Simulation summary

According to HSE06+SOC, LuAuSi in P-6m2 has an intrinsic thermopower at 300 K of -9 uV/K, an intrinsic thermopower at 600 K of -15 uV/K and an intrinsic thermopower at 900 K of -21 uV/K. According to DFT-r2SCAN, Pr<sub>4</sub>NS<sub>3</sub>Cl<sub>3</sub> in P6<sub>3</sub>mc has a high-frequency dielectric constant of 5.28, a lattice contribution to the permittivity ε<sub>latt</sub> of 9.47, an index of refraction (n) of 2.30, an optical birefringence of 0.100, an optical reflectivity at photon energies below E<sub>g</sub> of 0.155 and an optical polarizability of 37.3 Å³ per formula unit. According to r2SCAN+rVV10, TeSe<sub>2</sub> in C2 (at 600 K) has a median speed of heat-carrying phonons along the highest-κ direction of 1.6 km/s and a median phonon lifetime (heat-carrying modes, κ<sub>max</sub> direction) of 4.6 ps. According to DFT-r2SCAN, 6H-perovskite Ba<sub>3</sub>MgSb<sub>2</sub>O<sub>9</sub> (at 600 K) has a median phonon MFP for thermal transport of 7.6 nm, a median heat-carrier speed of 2.6 km/s and a median lifetime of the phonons responsible for heat conduction of 2.9 ps.